Computed values

| crystal | symmetry | case | theory | lattice constant a [Å] | lattice constant c [Å] | density [g/cm³] | mean distance to the nearest neighbour [Å] |
|---|---|---|---|---|---|---|---|
| MgZn2O3 | P3m1 | P3m1 order with 17% unlike pairs | PBE | 3.294 | 15.75 | 4.559 | 1.998 |